DFT results

Compound; Symmetry; Case; Functional; Remark; Defect formation energy [eV]
tetragonal BaLa2Zn3; #123; point defect V_Zn^{×} (14-fold site), supercell size: 24 atoms, reference: pure elements; DFT (PBEsol); -; 1.16
cubic AlNbO4; #216; point defect Al_Nb^{×}, supercell size: 24 atoms, reference: pure elements; r2SCAN meta-GGA; -; 5.53
La6Ge2AsTe3; P-1; neutral Ge interstitial, 36-atom cell, from the pure elements; r2SCAN meta-GGA; -; 1.68
monoclinic Ti5V3C4; #8; point defect Vac_C^{×} (site 4 of 4), supercell size: 36 atoms, reference: pure elements; r2SCAN meta-GGA; -; 2.84
Ga2AsSb; P21; neutral Sb vacancy, 32-atom cell, from the pure elements; DFT-LDA; doubtful: it includes the strain energy of another functional's geometry; 0.78
orthorhombic Pb3SnSSe3; #38; point defect V_Sn^{×}, supercell size: 32 atoms, reference: pure elements; PET-OMat-S (machine-learned potential); -; 1.21
monoclinic ordered Mg0.875Zn0.125O; #8; point defect V_O^{×} (site 2 of 8), supercell size: 32 atoms, reference: pure elements; MACE-MPA-0 (machine-learned potential); -; 5.89
tetragonal CaCoMnGe2; #119; point defect Ge_Mn^{×}, supercell size: 25 atoms, reference: pure elements; MACE-MPA-0 (machine-learned potential); -; 0.98
orthorhombic ordered In0.5Al0.5P0.75As0.25; #42; point defect As_In^{×}, supercell size: 32 atoms, reference: pure elements; HSE06 hybrid DFT; doubtful: it includes the strain energy of another functional's geometry; 2.25
trigonal Ba3SrFe2O9; #164; point defect V_Fe^{×}, supercell size: 45 atoms, reference: pure elements; r2SCAN+rVV10; not the ground state; 9.45
orthorhombic ordered HfTa0.5Nb0.5O4; #35; point defect V_O^{×} (site 4 of 4), supercell size: 24 atoms, reference: pure elements; MACE-MPA-0 (machine-learned potential); -; 5.65
ScSeS; C2/m; neutral Sc vacancy, 36-atom cell, from the pure elements; HSE06 hybrid DFT; doubtful: it includes the strain energy of another functional's geometry; 7.31
tetragonal YZrSb; #139; point defect V_Zr^{×}, supercell size: 30 atoms, reference: pure elements; r2SCAN meta-GGA; -; 1.30
Zr4Co7Ge6; Im-3m; neutral Ge vacancy, 34-atom cell, from the pure elements; r2SCAN meta-GGA; -; 2.96
tetragonal Ca2Au3Ga4Al; #115; point defect O_i^{×}, supercell size: 30 atoms, reference: pure elements; HSE06 hybrid DFT; doubtful: it includes the strain energy of another functional's geometry; -2.96
In3AlPSb3; Pmm2; neutral P interstitial, 32-atom cell, from the pure elements; HSE06 hybrid DFT; doubtful: it includes the strain energy of another functional's geometry; 1.83